Pb5Ba3 (Cmcm); HSE06; D(E) averaged from about 0.4 eV below to about 0.4 eV above EF: 0.427 states/eV per atom
Ag2Y3Si4 (C2/m); LDA; D(E) averaged from about 0.4 eV below to about 0.4 eV above EF: 0.384 states/eV per atom
Ni2Pd2PtFe5 (P4mm), Co at the Fe position (next to 4 Fe, 4 Ni and 4 Pd), 20% Co; r2SCAN; D(E) averaged from about 0.4 eV below to about 0.4 eV above EF: 0.702 states/eV per atom; spin polarisation of the electronic states near the Fermi level: -60.62 %; net magnetic moment of the simulation cell (spin only): 16.26 μB; largest local spin magnetic moment μ_spin: 3.106 μB
TlGa3La4 (Pmm2); PBEsol; D(E) averaged from about 0.4 eV below to about 0.4 eV above EF: 1.130 states/eV per atom
CuSrP (P-6m2); PBEsol; D(E) averaged from about 0.4 eV below to about 0.4 eV above EF: 0.261 states/eV per atom
SrCa2Cu2 (Cc), neutral Ca vacancy (3-fold site), 30-atom cell; LDA; D(E) averaged from about 0.4 eV below to about 0.4 eV above EF: 0.616 states/eV per atom
Zr2HfC3 (I4/mmm), P at the C position (next to 4 Hf and 2 Zr), 1 in 15; HSE06; D(E) averaged from about 0.4 eV below to about 0.4 eV above EF: 0.118 states/eV per atom
Al7CuNiPt3 (Amm2), neutral Pt-site vacancy (next to 7 Al and 1 Ni), 24-atom cell; PBEsol; D(E) averaged from about 0.4 eV below to about 0.4 eV above EF: 0.409 states/eV per atom
Zn2IrY8 (P-1), neutral Y antisite on the Zn site, 33-atom cell; HSE06; D(E) averaged from about 0.4 eV below to about 0.4 eV above EF: 0.650 states/eV per atom
Ba2ZnAl7 (P-4m2), neutral Ba vacancy, 40-atom cell; optPBE-vdW; D(E) averaged from about 0.4 eV below to about 0.4 eV above EF: 0.362 states/eV per atom
NbCaSr2O6 (P21/c), neutral Sr antisite on the Ca site, 40-atom cell; HISS; D(E) averaged from about 0.4 eV below to about 0.4 eV above EF: 0.475 states/eV per atom
Ni2LaMgSi2 (C2/m); r2SCAN+rVV10; D(E) averaged from about 0.4 eV below to about 0.4 eV above EF: 0.571 states/eV per atom
BiInRh (F-43m), Fe at the Rh position, 1 in 8; r2SCAN; D(E) averaged from about 0.4 eV below to about 0.4 eV above EF: 0.423 states/eV per atom; spin polarisation of the electronic states near the Fermi level: -3.53 %; net magnetic moment of the simulation cell (spin only): 2.259 μB; largest local spin magnetic moment μ_spin: 2.729 μB
SnPdPtRh (Pmmm), neutral Pt-site vacancy, 32-atom cell; PBEsol; D(E) averaged from about 0.4 eV below to about 0.4 eV above EF: 0.785 states/eV per atom
AlPt2Co (I4/mmm), Ge at the Al position, 1 in 8; PBEsol; D(E) averaged from about 0.4 eV below to about 0.4 eV above EF: 0.717 states/eV per atom; spin polarisation of the electronic states near the Fermi level: -57.27 %; net magnetic moment of the simulation cell (spin only): 16.02 μB; largest local spin magnetic moment μ_spin: 1.689 μB
TaHfC2 (R-3m); rev-vdW-DF2; D(E) averaged from about 0.4 eV below to about 0.4 eV above EF: 0.269 states/eV per atom